crystal, symmetry, system, theory, remark, result
Br2I2OW, P-1, "P-1 chemical order, 71% hetero-pairs", LDA, doubtful: it includes the strain energy of another functional's geometry, relative energy vs. C2/m ordering 7.821 meV atom⁻¹
FeSi, Pm-3m, -, LDA, -, "near-Fermi-level density of states (DOS, window half-width ≈ 0.2 eV) 0.344 states/eV per atom; avg. Fermi velocity v_F 1.891 10⁵ m/s"
B2Ba2CoO6, R-3m, (0001)-plane biaxial strain: +2.4%, PBEsol, -, spin polarization near the Fermi level -99.95 %; largest local spin magnetic moment μ_spin 2.580 μ_B; energy relative to the unstrained structure 12.15 meV atom⁻¹; half-trace of the in-plane stress tensor (compression negative) 6.841 GPa
Al12CuNi, R-3, -1.5% uniaxial deformation along [11-20], PBEsol, -, "near-Fermi-level density of states (DOS, window half-width ≈ 0.4 eV) 0.398 states/eV per atom; energy relative to the unstrained structure 1.429 meV atom⁻¹; uniaxial stress σ (positive in tension) -1.912 GPa"